Computed values

Sr2AlGeP [P21/m], (010) surface, 8.5 Å film by DFT (PBEsol) → electron affinity 2.64 eV
(100) NiCs₂Cl₅ surface [No. 107], t_film = 7.2 Å by hybrid DFT (HSE06) → electron affinity 5.40 eV